Simulation summary

Calculations on SiH3(NEt2) adsorbed on bare α-Al2O3(0001) (associative (non-dissociative) adsorption at 0.73 nm⁻²) with r2SCAN+rVV10 (remark: not checked against measurements; partly dissociated, with a bond stretched by over 18%; at best metastable, as a reacted form is lower in r2SCAN+rVV10) yield an energy of adsorption, negative when adsorption is favorable of -2.40 eV.